DFT (r2SCAN) run on tetragonal BaC2 in I4/mmm, no. 139 finished: volume per atom = 23.1 Å3/atom